Simulation summary

According to DFT (r2SCAN), O3-type NaCrO₂ has an incompressibility of 137 GPa.
At the r²SCAN+U level, K2CoAlO4 [C2] shows a net magnetic moment μ of 0.00 Bohr magnetons per atom.